Relaxed structures from a DFT study of an ordered monolayer of the sulfonic acid C8H18O3S (R-SO3H → RSO3* + ½ H2, R = octyl) on bare Ag(111)

They can include metastable forms, forms that only their symmetry keeps from distorting, and reference structures, such as a clean host or a free molecule. Many lattices were held, and may come from another functional. Learned potentials proposed many of the starting structures, and made any amorphous part.

A slab (12 Ag, 8 C, 17 H, 3 O and 1 S atoms), relaxed in rev-vdW-DF2 with the first 6 atoms held:
41
Lattice="-4.3238 2.4964 0 0 -4.9927 0 0 0 42" pbc="T T F"
Ag 0 -3.328 1
Ag -1.441 -0.832 1
Ag -2.882 1.664 1
Ag -2.883 -1.664 3.354
Ag 0 -1.664 3.354
Ag -1.441 0.832 3.354
Ag -1.44 -2.488 5.738
Ag -2.877 -0.011 5.735
Ag -0.013 -0.003 5.737
Ag -2.88 -3.317 8.014
Ag -0.019 -3.351 8.054
Ag -1.425 -0.85 8.145
O -4.209 -0.682 10.34
O -2.991 1.465 10.253
O -1.748 -0.652 10.525
S -3.011 0.074 10.768
H -2.022 -2.915 12.507
C -3.205 0.285 12.534
H -4.208 0.734 12.626
H -3.227 -0.728 12.971
H -1.157 0.663 13.123
C -2.133 1.182 13.144
C -2.508 -3.407 14.572
H -3.504 -2.922 14.557
H -1.375 -1.565 14.59
C -1.509 -2.458 15.231
H -2.625 0.681 15.201
H -0.515 -2.943 15.286
C -1.942 -2.017 16.629
H -2.936 -1.53 16.566
H -0.807 -0.172 16.676
H -2.089 -2.91 17.266
C -0.96 -1.067 17.311
H -4.292 0.942 17.385
H -2.397 -0.126 18.624
C -1.415 -0.63 18.705
H -0.241 -3.784 18.817
H -1.587 -1.526 19.327
C -0.418 -4.701 19.403
H -3.768 -2.704 19.533
H -0.776 -4.399 20.4

A slab (12 Ag, 8 C, 17 H, 3 O and 1 S atoms), relaxed in rev-vdW-DF2 with the first 6 atoms held:
41
Lattice="-4.3238 2.4964 0 0 -4.9927 0 0 0 42" pbc="T T F"
Ag 0 -3.328 1
Ag -1.441 -0.832 1
Ag -2.882 1.664 1
Ag -2.883 -1.664 3.354
Ag 0 -1.664 3.354
Ag -1.441 0.832 3.354
Ag -4.306 -2.5 5.738
Ag -1.442 -2.51 5.739
Ag -2.884 0.006 5.739
Ag -1.449 -0.85 8.01
Ag -4.313 -0.818 8.07
Ag -2.856 1.648 8.141
O -1.299 -0.707 10.243
O -0.057 -3.567 10.358
O -3.171 1.778 10.531
S -0.111 0.006 10.773
H -1.367 -1.876 12.47
C -0.415 0.05 12.535
H -1.309 0.691 12.615
H -3.884 -1.922 12.993
C -0.671 -1.33 13.132
H -4.056 0.582 13.146
C -1.259 -1.207 14.54
H -2.187 -0.603 14.487
H -2.262 -3.124 14.552
C -1.58 -2.544 15.204
H -0.568 -0.633 15.19
H -0.656 -3.149 15.288
H -3.142 -1.785 16.492
C -2.214 -2.384 16.586
H -3.202 0.682 16.627
H -1.54 -1.789 17.231
C -2.535 1.285 17.275
H -1.605 0.692 17.38
H -4.119 2.037 18.54
C -3.184 1.456 18.65
H -4.161 -0.494 18.732
H -2.521 -2.926 19.29
C -3.483 0.128 19.341
H -2.559 -0.452 19.499
H -3.957 0.278 20.324

A slab (12 Ag, 8 C, 17 H, 3 O and 1 S atoms), relaxed in rev-vdW-DF2 with the first 6 atoms held:
41
Lattice="-4.3238 2.4964 0 0 -4.9927 0 0 0 42" pbc="T T F"
Ag 0 -3.328 1
Ag -1.441 -0.832 1
Ag -2.882 1.664 1
Ag -2.883 -1.664 3.354
Ag 0 -1.664 3.354
Ag -1.441 0.832 3.354
Ag -1.44 -2.492 5.735
Ag -2.878 -0.006 5.737
Ag -0.007 -0.005 5.735
Ag -2.866 1.647 8.037
Ag -0.003 -3.313 8.051
Ag -1.461 -0.849 8.111
O -3.033 -3.175 10.296
O -4.308 -1.063 10.331
O -1.173 -0.723 10.46
S -4.255 -2.477 10.765
H -2.899 -0.649 12.457
C -4.083 -2.449 12.564
H -3.32 1.78 12.77
H -0.721 -0.297 12.976
H -0.215 -2.896 13.065
C -3.673 -1.085 13.113
H -2.247 -1.849 14.545
C -3.155 -1.213 14.548
H -2.122 0.691 14.569
H -3.894 -1.753 15.172
C -2.823 0.123 15.211
H -3.74 0.742 15.276
H -1.291 -0.648 16.528
C -2.213 -0.037 16.604
H -1.194 -3.12 16.653
H -2.904 -0.62 17.242
C -1.885 -3.706 17.291
H -2.806 -3.097 17.372
H -0.339 -4.475 18.591
C -1.268 -3.881 18.679
H -0.268 -1.944 18.781
H -1.953 0.512 19.307
C -0.966 -2.556 19.375
H -1.885 -1.963 19.514
H -0.514 -2.713 20.368

A slab (28 Ag, 16 C, 34 H, 6 O and 2 S atoms), relaxed in rev-vdW-DF2 with the first 14 atoms held:
86
Lattice="-10.089 -2.4964 0 0 -4.9927 0 0 0 42" pbc="T T F"
Ag -7.206 -5.825 1
Ag -4.324 -5.825 1
Ag -8.648 -3.328 1
Ag -5.765 -3.328 1
Ag -2.882 -3.328 1
Ag 0 -3.328 1
Ag -1.441 -0.832 1
Ag -8.648 -6.657 3.354
Ag -7.206 -4.161 3.354
Ag -4.324 -4.161 3.354
Ag -1.441 -4.161 3.354
Ag -5.765 -1.664 3.354
Ag -2.883 -1.664 3.354
Ag 0 -1.664 3.354
Ag -8.67 -5.004 5.692
Ag -5.774 -4.995 5.724
Ag -7.222 -2.513 5.72
Ag -4.346 -2.506 5.746
Ag -1.484 -2.503 5.731
Ag -0.033 -0.029 5.715
Ag -2.901 -5.004 5.759
Ag -7.237 -5.833 8.035
Ag -0.022 -3.37 7.969
Ag -8.651 -3.335 8.034
Ag -4.376 -5.86 8.079
Ag -5.824 -3.334 8.096
Ag -2.902 -3.335 8.095
Ag -1.49 -0.844 8.124
O -9.998 -5.694 10.2
O -8.735 -3.58 10.347
O -4.451 -5.594 10.376
O -3.158 -3.489 10.409
O -5.634 -3.438 10.454
O -1.115 -1.062 10.491
S -9.963 -4.312 10.744
S -4.404 -4.178 10.815
H -8.579 -6.313 12.123
C -9.813 -4.586 12.502
H -7.674 -4.868 12.594
C -4.367 -4.25 12.607
H -3.131 -1.019 12.574
C -8.589 -5.448 12.809
H -0.663 -2.593 12.787
H -5.326 -4.715 12.89
H -2.238 -4.523 12.87
H -9.778 -3.594 12.982
H -4.368 -3.202 12.953
C -3.174 -5.053 13.122
H -7.435 -2.731 13.854
C -8.594 -5.94 14.256
H -6.473 -6.352 14.408
H -9.548 -6.469 14.456
H -2.098 -2.135 14.53
C -3.262 -5.314 14.63
C -7.432 -1.888 14.572
H -4.227 -5.806 14.86
H -1.153 -0.701 14.947
H -8.577 -5.082 14.955
C -2.121 -1.207 15.134
H -3.27 -4.356 15.186
H -6.335 -4.223 15.66
C -7.484 -2.42 16.004
H -8.449 -2.943 16.16
H -5.371 -2.845 16.2
C -6.338 -3.364 16.359
H -1.063 -3.405 16.409
C -2.214 -1.585 16.612
H -7.49 -6.561 16.711
H -3.185 -2.084 16.802
H -0.108 -2 16.89
C -1.079 -2.507 17.058
H -2.217 -0.67 17.235
H -5.237 -5.692 17.477
C -6.407 -3.878 17.797
H -7.374 -4.395 17.947
H -4.286 -4.307 18.051
C -5.257 -4.819 18.151
H -10.085 -7.268 18.291
H -6.414 -3.017 18.491
C -1.171 -2.946 18.52
H -2.139 -3.457 18.685
H -9.14 -5.862 18.827
C -0.025 -3.872 18.93
H -5.334 -5.194 19.184
H -1.184 -2.053 19.171
H -0.122 -4.204 19.975

A slab (28 Ag, 16 C, 34 H, 6 O and 2 S atoms), relaxed in rev-vdW-DF2 with the first 14 atoms held:
86
Lattice="-10.089 -2.4964 0 0 -4.9927 0 0 0 42" pbc="T T F"
Ag -7.206 -5.825 1
Ag -4.324 -5.825 1
Ag -8.648 -3.328 1
Ag -5.765 -3.328 1
Ag -2.882 -3.328 1
Ag 0 -3.328 1
Ag -1.441 -0.832 1
Ag -8.648 -6.657 3.354
Ag -7.206 -4.161 3.354
Ag -4.324 -4.161 3.354
Ag -1.441 -4.161 3.354
Ag -5.765 -1.664 3.354
Ag -2.883 -1.664 3.354
Ag 0 -1.664 3.354
Ag -8.662 -5.011 5.74
Ag -5.801 -5.005 5.718
Ag -2.88 -5.005 5.721
Ag -7.244 -2.498 5.723
Ag -4.343 -2.514 5.685
Ag -1.462 -2.496 5.721
Ag -0.018 -0.027 5.746
Ag -4.347 -5.833 8.019
Ag -5.773 -3.365 8.005
Ag -2.949 -3.346 8.019
Ag -0.014 -3.35 8.016
Ag -7.229 -5.84 8.121
Ag -8.694 -3.351 8.086
Ag -1.484 -0.821 8.125
O -6.316 -2.216 10.015
O -7.973 -4.027 10.223
O -0.448 -3.37 10.222
O -2.903 -3.058 10.293
O -1.41 -1.118 10.522
S -1.57 -2.568 10.763
H -5.594 -4.995 10.912
S -7.043 -3.137 10.981
C -5.736 -4.182 11.646
H -4.833 -3.551 11.643
O -7.667 -2.41 12.068
H -9.658 -6.151 12.476
C -1.587 -2.898 12.52
H -2.154 -3.842 12.576
H -4.79 -1.482 12.8
H -6.991 -5.316 12.998
C -6.055 -4.736 13.03
H -2.193 -2.097 12.972
C -0.212 -3.077 13.158
H -9.811 -4.595 13.317
C -4.912 -5.635 13.512
H -3.96 -5.066 13.482
H -6.2 -3.898 13.735
H -1.004 -4.738 14.273
H -8.568 -2.36 14.344
C -0.378 -3.843 14.475
H -3.832 -2.913 14.715
C -5.125 -6.182 14.923
H -6.063 -1.774 14.951
C -9.161 -6.816 15.106
H -0.948 -3.236 15.202
H -3.021 -1.47 15.345
H -8.551 -5.946 15.42
C -3.961 -2.056 15.406
H -5.267 -5.336 15.625
H -10.056 -3.585 15.974
H -7.56 -3.843 16.148
C -9.413 -2.743 16.302
H -2.771 -4.253 16.605
C -4.128 -2.586 16.83
C -8.138 -3.306 16.926
H -5.047 -3.2 16.888
H -9.994 -7.196 17.076
C -2.933 -3.413 17.307
H -2.02 -2.79 17.252
H -7.493 -2.473 17.265
H -4.284 -1.736 17.523
H -9.049 -5.082 17.755
H -6.527 -5.352 17.954
C -8.404 -4.251 18.098
C -7.121 -4.812 18.711
C -3.094 -3.955 18.726
H -3.977 -4.61 18.804
H -8.984 -3.715 18.873
H -2.213 -4.541 19.036
H -6.489 -4.003 19.112
H -7.331 -5.514 19.534
H -3.223 -3.135 19.451

A slab (28 Ag, 16 C, 34 H, 6 O and 2 S atoms), relaxed in rev-vdW-DF2 with the first 14 atoms held:
86
Lattice="-5.7651 -4.9927 0 1.4413 -7.4891 0 0 0 42" pbc="T T F"
Ag -4.324 -10.818 1
Ag -2.882 -8.321 1
Ag 0 -8.321 1
Ag -4.324 -5.825 1
Ag -1.441 -5.825 1
Ag -2.882 -3.328 1
Ag 0 -3.328 1
Ag -4.324 -9.153 3.354
Ag -1.441 -9.153 3.354
Ag -2.883 -6.657 3.354
Ag 0 -6.657 3.354
Ag -4.324 -4.161 3.354
Ag -1.441 -4.161 3.354
Ag 0 -1.664 3.354
Ag -4.368 -7.492 5.729
Ag -1.5 -7.471 5.704
Ag 1.403 -7.465 5.691
Ag -2.916 -4.971 5.719
Ag -0.034 -4.987 5.741
Ag -1.482 -2.504 5.707
Ag -2.915 -9.97 5.754
Ag -0.036 -8.296 7.935
Ag -4.379 -5.808 8.037
Ag -4.354 -10.819 8.087
Ag -2.967 -8.29 8.107
Ag -1.523 -5.819 8.051
Ag -2.94 -3.345 8.108
Ag -0.05 -3.29 8.077
O -0.201 -8.446 10.137
O -1.36 -5.591 10.345
O 1.101 -5.799 10.414
O 0.057 -3.567 10.4
O -2.646 -8.355 10.462
O -2.925 -3.037 10.47
S -1.391 -9.079 10.758
S -0.081 -4.99 10.788
H 0.801 -7.849 12.265
H -0.456 -2.096 12.346
C -1.06 -8.903 12.526
C -0.159 -5.011 12.583
H -4.258 -8.66 12.841
H -1.64 -8.022 12.85
H -0.966 -4.308 12.847
C -1.007 -1.254 12.798
H -3.833 -10.373 12.859
H -0.483 -6.029 12.85
H -1.486 -9.797 13.005
C -4.585 -9.647 13.214
H -4.361 -6.628 14.005
H -4.701 -4.9 13.989
C -0.681 -1.141 14.287
C -4.96 -5.843 14.507
C -4.635 -9.651 14.745
H 0.154 -7.827 14.752
H -0.965 -2.073 14.816
H -2.553 -10.151 14.987
H -2.88 -8.417 14.976
H 0.747 -5.633 15.102
H 0.408 -3.898 15.098
C -3.261 -9.384 15.357
H -2.46 -6.224 15.646
H -2.812 -4.493 15.663
C -4.549 -5.749 15.974
C -3.061 -5.45 16.164
H -4.801 -6.696 16.49
H -5.147 -4.965 16.477
C -3.205 -9.37 16.884
H -1.437 -8.13 16.981
H -2.542 -2.371 16.978
H -3.563 -10.338 17.282
H -3.898 -8.604 17.281
H -0.531 -5.874 17.329
H -0.867 -4.13 17.337
C -1.788 -9.097 17.392
C -2.634 -5.376 17.631
C -1.144 -5.09 17.805
H -2.892 -6.328 18.13
H -3.227 -4.595 18.141
C -1.65 -9.073 18.913
H -0.857 -5.041 18.868
H 0.131 -7.814 18.992
H -0.965 -2.069 18.979
H -1.989 -10.041 19.327
H -2.331 -8.308 19.331
C -0.216 -8.792 19.365
H -0.129 -8.783 20.462

A slab (16 Ag, 8 C, 17 H, 3 O and 1 S atoms), relaxed in rev-vdW-DF2 with the first 8 atoms held:
45
Lattice="-5.7651 0 0 0 -4.9927 0 0 0 42" pbc="T T F"
Ag -2.882 -3.328 1
Ag 0 -3.328 1
Ag -4.324 -0.832 1
Ag -1.441 -0.832 1
Ag -4.324 -4.161 3.354
Ag -1.441 -4.161 3.354
Ag -2.883 -1.664 3.354
Ag 0 -1.664 3.354
Ag -2.875 -4.985 5.73
Ag -0.002 -4.984 5.733
Ag -4.327 -2.48 5.712
Ag -1.435 -2.469 5.726
Ag -2.877 -3.317 8.034
Ag -0.003 -3.29 8.003
Ag -4.296 -0.829 8.048
Ag -1.457 -0.823 8.132
O -5.736 -3.494 10.253
O -4.455 -0.612 10.348
O -1.155 -0.631 10.592
S -5.667 -4.875 10.798
H -4.2 -2.89 12.087
H -3.276 -4.337 12.511
C -5.422 -4.604 12.553
C -4.172 -3.749 12.781
H -0.572 -4.093 12.894
H -5.367 -0.605 13.028
H -2.929 -1.476 13.672
C -4.071 -3.232 14.217
H -1.94 -2.841 14.188
C -2.877 -2.296 14.416
H -5.002 -2.689 14.474
H -4.008 -4.077 14.929
H -1.677 -4.927 15.295
C -2.792 -1.713 15.826
H -0.667 -1.299 15.782
C -1.608 -0.766 16.024
H -3.733 -1.173 16.054
H -2.732 -2.536 16.564
H -0.354 -3.414 16.899
C -1.512 -0.193 17.438
H -5.133 -4.781 17.459
C -0.319 -4.247 17.621
H -2.45 -4.649 17.676
H -1.446 -1.025 18.164
H -0.29 -3.815 18.633

A slab (16 Ag, 8 C, 17 H, 3 O and 1 S atoms), relaxed in rev-vdW-DF2 with the first 8 atoms held:
45
Lattice="2.8826 4.9927 0 -2.8826 4.9927 0 0 0 42" pbc="T T F"
Ag 0 1.664 1
Ag -1.441 4.161 1
Ag 1.441 4.161 1
Ag 0 6.657 1
Ag 0 3.329 3.354
Ag -1.441 5.825 3.354
Ag 1.441 5.825 3.354
Ag 0 8.321 3.354
Ag -1.433 2.487 5.708
Ag -0.004 4.991 5.684
Ag 2.879 4.991 5.689
Ag -1.432 7.477 5.704
Ag 0.003 1.67 8.049
Ag -1.451 4.119 8.011
Ag 1.416 4.143 8.018
Ag 0.017 6.661 8.029
O -2.215 5.312 9.95
O 0.18 5.863 10.202
H 1.31 2.898 10.935
S -1.096 5.591 10.941
C -1.568 7.127 11.734
O -0.969 4.536 11.923
H 0.273 1.992 12.067
H 0.41 7.547 12.505
H 1.933 4.642 12.618
C -0.63 7.515 12.874
C 1.872 3.897 13.434
H 0.812 3.889 13.748
H -0.68 6.747 13.667
H -0.486 1.462 14.29
H -1.955 4.357 14.272
C -0.128 9.336 14.599
C 2.362 5.725 15.124
H -0.192 8.597 15.42
H 1.304 5.705 15.457
H 0.024 3.343 15.891
H -1.466 6.241 15.947
C 0.356 1.241 16.269
C -0.039 2.641 16.744
H -1.104 2.632 17.047
H 0.301 0.533 17.119
H -0.999 8.176 17.624
C 0.816 3.156 17.9
H 0.522 4.176 18.196
H 0.72 2.508 18.786

A slab (16 Ag, 8 C, 17 H, 3 O and 1 S atoms), relaxed in rev-vdW-DF2 with the first 8 atoms held:
45
Lattice="-5.7651 0 0 0 -4.9927 0 0 0 42" pbc="T T F"
Ag -2.882 -3.328 1
Ag 0 -3.328 1
Ag -4.324 -0.832 1
Ag -1.441 -0.832 1
Ag -4.324 -4.161 3.354
Ag -1.441 -4.161 3.354
Ag -2.883 -1.664 3.354
Ag 0 -1.664 3.354
Ag -5.762 -4.963 5.72
Ag -2.887 -4.976 5.706
Ag -4.328 -2.489 5.73
Ag -1.436 -2.489 5.736
Ag -2.858 -3.301 8.045
Ag -4.331 -0.832 7.996
Ag -1.44 -0.809 8.029
Ag -0.02 -3.303 8.134
O -4.304 -0.638 10.244
O -3.016 -3.522 10.336
O -5.479 -3.5 10.605
S -4.225 -4.252 10.796
H -2.747 -1.255 12.052
H -1.81 -4.804 12.458
C -3.954 -4.531 12.544
C -2.702 -0.397 12.745
H -4.865 -0.048 12.899
H -3.888 -3.539 13.022
H -1.482 -2.697 13.619
H -0.452 -1.346 14.083
C -2.572 -0.913 14.179
C -1.391 -1.87 14.35
H -3.506 -1.439 14.462
H -2.476 -0.068 14.888
H -0.189 -4.231 15.223
H -4.916 -2.874 15.668
C -1.269 -2.434 15.765
C -0.092 -3.393 15.941
H -2.21 -2.958 16.029
H -1.177 -1.602 16.488
H -4.609 -0.753 16.813
H -3.591 -4.384 17.326
C -5.73 -3.952 17.358
C -4.544 -4.904 17.521
H -0.902 -4.475 17.626
H -5.635 -3.113 18.072
H -4.494 -0.33 18.539
